Computed values

crystal  symmetry  case  method  result  measured
LiAgIn2Te4  I-4  -  PET-OMat-S (machine-learned potential)  elastic stiffness constant C$_{44}$ 14.39 GPa  -
PdMgO$_2$  R$\bar{3}$m, #166  -  PBEsol  formation energy from the elements -1.26 eV atom⁻¹  -
wurtzite AlSb  P63mc  -  PET-OMat-S (machine-learned potential)  elastic stiffness constant C$_{44}$ 24.07 GPa; Poisson's ratio (Hill) 0.252; hardness (Vickers, empirical estimate) 4.231 GPa; isotropic aggregate V$_P$ 4.546 km s⁻¹; polycrystalline transverse sound velocity 2.619 km s⁻¹; θ$_D$ from elastic constants 277.9 K  AlSb (F-43m): Knoop hardness 400 kgf/mm², or 3.92 GPa, longitudinal speed of sound 4.91 km/s, transverse speed of sound 2.84 km/s, Debye temperature 292 K (referred to 0 K); AlSb (zincblende, F-43m): Poisson's ratio 0.33
RbC$_8$  P6/mmm, #191  (0001) plane strained biaxially by +1%  PET-MAD-S 1.6 (machine-learned potential)  V/N 13.7 Å³/atom  -
α-quartz SiO2  P3121  -  PBEsol  lowest zone-centre optic mode frequency (negative when imaginary) 121.8 cm^-1; average electronic part of the relative permittivity 2.482; n$_{avg}$ (long-wavelength limit, mean over directions) 1.575; birefringence Δn (n$_e$ − n$_o$) 0.009  electronic permittivity 2.4 (α-quartz), refractive index 1.553 (quartz, at 589.3 nm, 293 K), size of the birefringence 0.009 (quartz, approximate value)
Al$_2$Sc$_3$InN$_6$  P3m1, #156  with the lattice vectors of InGa$_3$Al$_2$N$_6$  HSE06  computed minimum vertical band gap 3.144 eV  -
GaInSc$_2$O$_6$  R3, #146  (0001) plane strained biaxially by -0.75%  GLLB-SC  effective mass of electrons 0.50 m_e  -
Al$_3$Sc$_3$In$_2$N$_8$  Cm, #8  -  SevenNet-0 (machine-learned potential)  V/N 13.4 Å³/atom  -